Calculated properties

DFT (PBEsol) run on trigonal Sr6Pt2Pd (P-31m, no. 162) finished: elastic constant C33 = 45.11 GPa, elastic constant C44 = 14.70 GPa, Poisson's ratio (Voigt–Reuss–Hill average) = 0.313, polycrystalline P-wave velocity = 2.988 km s⁻¹, transverse wave speed cT in a polycrystalline solid = 1.559 km s⁻¹, ΘD (elastic) = 156.9 K
DFT (PBEsol) run on tetragonal Pd2AuZn3 (P4/mmm, no. 123) finished: elastic constant C33 = 156.9 GPa, elastic constant C44 = 72.38 GPa, Poisson's ratio (Voigt–Reuss–Hill average) = 0.402
DFT (PBEsol) run on MgAg3Ga3 (R-3) finished: elastic constant C33 = 202.4 GPa, elastic constant C44 = 18.81 GPa, Poisson's ratio (Voigt–Reuss–Hill average) = 0.324, polycrystalline P-wave velocity = 3.872 km s⁻¹, transverse wave speed cT in a polycrystalline solid = 1.978 km s⁻¹, ΘD (elastic) = 248.2 K
DFT (PBEsol) run on tetragonal ordered Zr0.5Ti1.5Ge (I4mm, no. 107) finished: elastic constant C33 = 283.6 GPa, elastic constant C44 = 78.56 GPa, Poisson's ratio (Voigt–Reuss–Hill average) = 0.299
DFT (PBEsol) run on trigonal Pt5Cu7 (P3m1, no. 156) finished: elastic constant C33 = 326.5 GPa, elastic constant C44 = 57.41 GPa, Poisson's ratio (Voigt–Reuss–Hill average) = 0.333
HSE06 hybrid DFT run on hexagonal HfTaNb4N6 (P-6m2, no. 187) finished: elastic constant C33 = 703.9 GPa, elastic constant C44 = 205.2 GPa, Poisson's ratio (Voigt–Reuss–Hill average) = 0.232
DFT (PBEsol) run on hexagonal Ti2Mn3Si (P63/mmc, no. 194) finished: elastic constant C33 = 388.8 GPa, elastic constant C44 = 100.0 GPa, Poisson's ratio (Voigt–Reuss–Hill average) = 0.291, polycrystalline P-wave velocity = 7.595 km s⁻¹, transverse wave speed cT in a polycrystalline solid = 4.121 km s⁻¹, ΘD (elastic) = 592.0 K
DFT (PBEsol) run on RuCo2Ni2Si10 (I4/mmm) finished: elastic constant C33 = 243.4 GPa, elastic constant C44 = 92.91 GPa, Poisson's ratio (Voigt–Reuss–Hill average) = 0.338
DFT (PBEsol) run on tetragonal Y4Ge2N (I4/mmm, no. 139) finished: elastic constant C33 = 160.0 GPa, elastic constant C44 = 34.48 GPa, Poisson's ratio (Voigt–Reuss–Hill average) = 0.264, polycrystalline P-wave velocity = 5.306 km s⁻¹, transverse wave speed cT in a polycrystalline solid = 3.004 km s⁻¹, ΘD (elastic) = 353.9 K
HISS run on Sr3Ta2TiO9 (P-3m1) finished: elastic constant C33 = 312.9 GPa, elastic constant C44 = 123.1 GPa, Poisson's ratio (Voigt–Reuss–Hill average) = 0.281
DFT (PBEsol) run on trigonal Ca3Mg4Y2 (P-3m1, no. 164) finished: elastic constant C33 = 65.21 GPa, elastic constant C44 = 15.59 GPa, Poisson's ratio (Voigt–Reuss–Hill average) = 0.279, polycrystalline P-wave velocity = 4.666 km s⁻¹, transverse wave speed cT in a polycrystalline solid = 2.585 km s⁻¹, ΘD (elastic) = 277.3 K
HSE06 hybrid DFT run on tetragonal W4PtCuAl10 (I4/mmm, no. 139) finished: elastic constant C33 = 327.5 GPa, elastic constant C44 = 105.5 GPa, Poisson's ratio (Voigt–Reuss–Hill average) = 0.251
DFT (PBEsol) run on chalcopyrite CuAlSe2 finished: elastic constant C33 = 98.49 GPa, elastic constant C44 = 40.45 GPa, Poisson's ratio (Voigt–Reuss–Hill average) = 0.323, polycrystalline P-wave velocity = 4.828 km s⁻¹, transverse wave speed cT in a polycrystalline solid = 2.469 km s⁻¹, ΘD (elastic) = 296.9 K
DFT (PBEsol) run on Ta4NbW11 (P-4m2) finished: elastic constant C33 = 466.0 GPa, elastic constant C44 = 104.4 GPa, Poisson's ratio (Voigt–Reuss–Hill average) = 0.319
DFT (PBEsol) run on hexagonal Hf3Ti2In3 (P63/mcm, no. 193) finished: elastic constant C33 = 176.6 GPa, elastic constant C44 = 53.84 GPa, Poisson's ratio (Voigt–Reuss–Hill average) = 0.302
r2SCAN meta-GGA run on rhombohedral Mo6Cr7 (R-3m, no. 166) finished: elastic constant C33 = 431.0 GPa, elastic constant C44 = 67.50 GPa, Poisson's ratio (Voigt–Reuss–Hill average) = 0.372, polycrystalline P-wave velocity = 6.482 km s⁻¹, transverse wave speed cT in a polycrystalline solid = 2.930 km s⁻¹, ΘD (elastic) = 413.5 K